DFT-r2SCAN run on Ta3W2Mo (P2/m), (100) surface, 11.2 Å film finished: average nearest-neighbor distance = 2.652 Å, slab thickness between the outermost nuclei = 9.985 Å, minimum distance between any two atoms = 2.481 Å
DFT-r2SCAN run on MgY2CoO6(11-20) slab (R-3), film thickness 8.1 Å finished: average nearest-neighbor distance = 1.939 Å, slab thickness between the outermost nuclei = 7.451 Å, minimum distance between any two atoms = 1.739 Å